First-principles data

Formula & Symmetry & Case & Functional & Remark & Result \\
\hline
polar orthorhombic (Pca21) ZrO2 with Sc on 3.12% of the cation sites and H on 1.56% of the anion sites & - & stress-free, one quasi-random Zr31ScO63H cell & r2SCAN+rVV10 & - & density 5.951 g/cm³; effective polar phonon frequency 312 cm-1 \\
amorphous gallium-zinc oxide (1:2 Ga:Zn) & - & O atom (bonded to 4 Zn; 2.47 Å from the defect) at an O vacancy (charge +2; the missing O was bonded to 1 Ga and 2 Zn; nearest metals Zn at 2.0 Å, Ga at 2.0 Å, Zn at 2.2 Å, Ga at 3.2 Å and Zn at 3.2 Å) & LAK on r2SCAN geometries & such values missed their lab check; a learned potential made the glass; includes a lasting rearrangement of the glass & quadrupole coupling C_Q of ¹⁷O 4.08 MHz \\
amorphous HfO₂ on an amorphous SiO₂ substrate & - & Si atom (bonded to 1 H at 1.45 Å and 3 O at 1.63 to 1.64 Å; bonded to the added H; 0.6 Å into the amorphous SiO2 from the interface) at interstitial H (charge -1; 1.5 Å into the amorphous SiO2 from the interface) in a stack & HSE06 hybrid DFT & one small model of the interface & intrinsic-atomic-orbital (IAO) charge of Si (ground state) 1.48 e \\
N vacancy with added 2 H near the interface of pseudomorphic Al0.25Ga0.75N on GaN(0001) & - & depth 1.6 Å in the GaN, Ga-polar (0001) face against Al₀.₂₅Ga₀.₇₅N, interface 1 & HISS & one site in one model; a metastable level in HSE06; the passivant doesn't stay bonded at the defect; its depth differs with its charge; the same calculation in HSE06 missed its lab check & transition level above valence band of GaN (+3/+2) 2.72 eV \\
pristine Ru(0001) slab & - & band of the Ru-C stretch of C bonded to Ni, O and Ru (mixed with the motion of the slab's own bonds; skeletal bend at Ni bonded to three C and three Ru; 2 modes per cell) at the reacting site after the step Ni(CO)4 → Ni(CO)3* + CO*, 1.0 nm² per periodic cell & GGA-PBEsol & the product may have lower forms & mean length of the stretching bonds 1.940 Å \\
the reaction CH3C(O)CHC(CH2)O* → CH2C(O)CHC(CH2)O* + H* on Ir(100) & - & - & rev-vdW-DF2 & this method missed its lab check & activation barrier from the adsorbed reactant 0.58 eV \\
BAs:Ge (F-43m, [Ge] = 2.3×10²¹ cm⁻³, 6.25% of the B sublattice) & - & neutral dopants on a regular lattice, r2SCAN cell of the dopant-free crystal, SOC off & TASK on r2SCAN geometries & not checked against measurements & number of free electrons per dopant 1 \\
alpha-Al₂O₃ & R3̄c & substitutional carbon on the aluminum site neighboring substitutional hafnium on the aluminum site, charge +1, spin 1/2, about C3 symmetry, nucleus: Al with 6 O at 1.82 to 2.14 Å, 3.19 Å from the atom with the most spin, mean of 3 alike & HSE06 hybrid DFT & this charge is never the stable one & quadrupole coupling eQVzz/h of ²⁷Al 5.23 MHz; field-gradient asymmetry η 0.22; net spin on the atom (in its Voronoi cell) 0.006 electrons; net s spin on the atom (in its PAW sphere) 0.001 electrons; net p spin on the atom (in its PAW sphere) 0.002 electrons; net d spin on the atom (in its PAW sphere) 0.001 electrons \\
InGaZnO₄ & P2/m & substitutional aluminum on the zinc site neighboring substitutional lithium on the zinc site, Ga and Zn ordered in rows, charge +1, spin 1/2, about C1 symmetry, nucleus: Li with 4 O at 1.92 to 2.04 Å, part of the defect, 2.01 Å from the atom with the most spin & r2SCAN on HSE06 geometries & - & isotropic ⁷Li hyperfine coupling a -2.87 MHz; axial ⁷Li hyperfine coupling b (A∥ = a + 2b) 2.20 MHz; quadrupole coupling eQVzz/h of ⁷Li -0.12 MHz; net spin on the atom (in its Voronoi cell) -0.005 electrons \\
bixbyite-structure In₂O₃(111) fluorinated to 3.4 F per nm² & - & reaction In* + PEt3(g) → In(PEt3)* at a top In atom (originally bonded to 3 O and 3 F), 1.78 nm² slab cell & r2SCAN+rVV10 & not checked against measurements; a state may be metastable & reaction energy of the ligand's uptake -1.34 eV \\
initially bare Rh(100), after adsorbing 0.9 S per nm² & - & removal of one surface atom as Rh(g), 1.15 nm² cell & RPBE//r2SCAN+rVV10 & not checked against measurements; an upper bound & removal energy (at the easiest site found, with any ligands taken from the surface) 5.70 eV \\
zincblende GaAs & F4̄3m & gold interstitial, net magnetization 1 μB (q = 0), 0 μB (q = -1), metastable geometry for q = -1 & HISS & one charge is never the lowest (negative U); such values missed their lab check & relaxation energy (charge 0, from the geometry of charge -1) 0.36 eV; Huang Rhys factor (charge 0, from the geometry of charge -1) 40; effective phonon energy (charge 0, along the 0/-1 configuration coordinate) 9 meV; relaxation energy (charge -1, from the geometry of charge 0) 0.42 eV; Huang Rhys factor (charge -1, from the geometry of charge 0) 42; effective phonon energy (charge -1, along the 0/-1 configuration coordinate) 10 meV \\
HfO2 & Pca21 & Sr on Hf's site next to Sr on Hf's site, charge -1, spin 1/2, about C1 symmetry, nucleus: Hf with 7 O at 2.04 to 2.22 Å, 2.1 Å from the atom with the most spin & PBEsol on HSE06 geometries & the electron may be partly the host's own & net spin on the atom (in its Voronoi cell) -0.008 electrons \\
fluorinated (1̄11) facet of m-ZrO₂ carrying 18.0 F per square nanometre & - & reaction Zr(tfac)2* + F* + Htfac(g) → Zr(tfac)3* + HF(g) (tfac = trifluoroacetylacetonate) at a top Zr atom (originally bonded to 6 F; already out on the surface, 6.4 Å from its lattice site), with surface reconstruction, 1.33 nm² surface cell & ωB97M-V//r2SCAN+rVV10 & not checked against measurements; crowded by its periodic images; includes a rearrangement of the surface; the surface has many rebuilt forms, and lower ones may exist; the surface is metastable, as it has a lower form & reaction energy of the ligand's uptake 0.13 eV \\
self-trapped holes (a peroxide at charge +2) in amorphous Ga-Zn oxide (Ga:Zn = 1:5) & - & n-type limit (EF at the CBM), versus the ideal film & r2SCAN meta-GGA & a learned potential made the glass; not checked against measurements, and a related check on crystals missed & standard deviation over sites at the top of the valence band of the formation energy (charge +2) 0.37 eV \\
solid C24H43O5Sb (SMILES CC[O][Sb]12([O]C(C(C)(C)C)=CC(C(C)(C)C)=[O+]1)[O]C(C(C)(C)C)=C[C-](C(C)(C)C)[O]2) & - & ordered model of a disordered molecular solid, C2/c symmetry, primitive-cell Z = 4 & r2SCAN+rVV10//rev-vdW-DF2 & the same calculation in rev-vdW-DF2 missed its lab check on differences between like compounds & static sublimation energy (no vibrations) 149.1 kJ/mol; sublimation enthalpy at 298 K (estimated as the static energy minus 2RT) 144.2 kJ/mol \\